{"formula": "NiClI", "sg": "R3m, No. 160", "xc": "r2SCAN", "remark": "doubtful: it includes the strain energy of another functional's geometry", "ΔHf [eV/atom]": -0.70}
{"formula": "Zr3N4", "sg": "Fd-3m, No. 227", "measured": "Zr3N4 (cubic (c-Zr3N4), I-43d): band gap 1.6 eV", "xc": "HSE06@PBE", "theoretical band gap [eV]": 1.80}
{"formula": "NbTa2C3", "sg": "P-6m2, No. 187", "case": "[0001] axis strained uniaxially by -2%", "xc": "WC", "theoretical band gap [eV]": 0.00}
{"formula": "SnIn2CuAu4", "sg": "Pmm2, No. 25", "xc": "PET-OMat-S (machine-learned potential)", "ΔHf [eV/atom]": -0.10}
{"formula": "Pb2SSe", "sg": "R-3m, No. 166", "case": "under biaxial strain of +4.5% in the (0001) plane", "xc": "PET-MAD-S 1.6 (machine-learned potential)", "strain energy Es [meV/atom]": 22.77, "avg. in-plane stress (+ = tension) [GPa]": 2.877}
{"formula": "Ni9Mo2Ti", "sg": "R3m, No. 160", "case": "[0001] axis strained uniaxially by -1%", "xc": "PBEsol", "D(E) averaged from about 0.4 eV below to about 0.4 eV above EF [states/eV per atom]": 0.902, "strain energy Es [meV/atom]": 1.281, "uniaxial stress σ (positive in tension) [GPa]": -3.421}
{"formula": "Cu2S", "sg": "Pn-3m, No. 224", "measured": "Cu2S (γ): hole mass 3 m_e (optical)", "xc": "r2SCAN+D3(BJ)", "hole effective mass mh* harmonically averaged over directions [m_0]": 0.554}
{"formula": "SrCaCo4As4", "sg": "C2/m", "xc": "SevenNet-0 (machine-learned potential)", "frequency of the lowest Γ-point optical mode (negative values denote imaginary frequencies) [cm-1]": 48.64}
{"formula": "Sn2ZnMgO6", "sg": "R3, No. 146", "xc": "PBE", "remark": "doubtful: it includes the strain energy of another functional's geometry", "ΔHf [eV/atom]": -1.78}
{"formula": "ZrCoP", "sg": "F-43m", "xc": "PBEsol", "remark": "without LO-TO splitting", "ω_max(Γ) [cm-1]": 303}
{"formula": "MoTa2Si6", "sg": "C222, No. 21", "xc": "PBEsol", "D(E) averaged from about 0.2 eV below to about 0.2 eV above EF [states/eV per atom]": 0.316}
{"formula": "GeSiC2", "sg": "P-6m2, No. 187", "case": "under biaxial strain of +1.5% in the (0001) plane", "xc": "PBE+D3(BJ)", "remark": "doubtful", "strain component in the direction normal to (0001) [%]": 0.119}